ωB97M-V/SMD//B3LYP-D4 with no outer waters run on aqueous [TeO2(C2H3O2)(OH)3]²⁻, octahedral, singlet, ligand bound by 1 carboxyl O; ligand, in any protonation state: acetate finished: IAO charge on Te = 2.73 e, ligand IAO charge, acetate = -0.68 e, ⟨q_IAO(O_oxo)⟩ = -1.19 e, IAO charge per coordinated OH group (avg.) = -0.55 e, charge of the most positive hydrogen atom in the intrinsic atomic orbital basis = 0.396 e
ωB97M-V/SMD//B3LYP-D4 with no outer waters run on aqueous [TeO3]²⁻, trigonal pyramidal, singlet finished: IAO charge on Te = 1.86 e, ⟨q_IAO(O_oxo)⟩ = -1.29 e